{"formula": "PtAu5 intermetallic", "sg": "Cmmm", "case": "-3.6% equibiaxial strain in (100), other strain components zero", "xc": "r²SCAN", "mean NN distance [Å]": 2.753, "smallest first-neighbour distance of gold [Å]": 2.750, "longest Au bond length in the first coordination shell [Å]": 2.871}
{"formula": "GaB2N2P", "sg": "I-4m2", "case": "-1.5% biaxial strain in the (110) plane, other dimensions held", "xc": "r²SCAN", "mean NN distance [Å]": 1.764, "smallest first-neighbour distance of boron [Å]": 1.697, "longest B bond length in the first coordination shell [Å]": 1.889}
{"formula": "Mo2Si (molybdenum silicide)", "sg": "I4/mcm", "case": "strained +3.6% in shear between [100] and [001]", "xc": "r²SCAN", "mean NN distance [Å]": 2.499, "smallest first-neighbour distance of molybdenum [Å]": 2.519, "longest Mo bond length in the first coordination shell [Å]": 3.163}
{"formula": "Mg3Zn2Se5", "sg": "I-4m2", "case": "+3% uniaxial strain along [110], other dimensions held", "xc": "r²SCAN", "mean NN distance [Å]": 2.543, "smallest first-neighbour distance of selenium [Å]": 2.497, "longest Se bond length in the first coordination shell [Å]": 2.589}
{"formula": "Sn3S5Te", "sg": "P3m1", "case": "lattice fixed to that of Zr3S5Te", "xc": "r2SCAN+rVV10", "mean NN distance [Å]": 2.621, "Sn-site bond distance averaged over the first neighbor shell [Å]": 2.588}
{"formula": "montroydite (HgO)", "sg": "Pnma", "case": "+2% biaxial strain in the (001) plane, other dimensions held", "xc": "HSE06+D3", "mean NN distance [Å]": 2.028, "smallest first-neighbour distance of mercury [Å]": 2.028, "longest Hg bond length in the first coordination shell [Å]": 2.030}
{"formula": "Zn3Ag intermetallic", "sg": "Cmmm", "case": "lattice fixed to that of Cd3Ag", "xc": "r²SCAN", "mean NN distance [Å]": 3.025, "avg. NN distance at the Zn site (12 neighbors) [Å]": 3.047}
{"formula": "stannite-type Cu2CdGeTe4", "case": "lattice fixed to that of Cu2CdSnTe4", "xc": "r²SCAN", "mean NN distance [Å]": 2.662, "avg. NN distance at the Ge site (4 neighbors) [Å]": 2.684}